Within HSE06, CuTa2O6 (Cmmm) (remark: doubtful: it includes the strain energy of another functional's geometry) is found to have an energy relative to the P42/mnm ordering of 35.64 meV atom⁻¹.
Within GGA-PBEsol, Ru2VO6 (P-421m, no. 113) (remark: doubtful: the cells may differ in a second way, such as a distortion that only some of them made, so their differences needn't come from the stated change) is found to have an energy relative to the P42/mnm ordering of -25.21 meV atom⁻¹.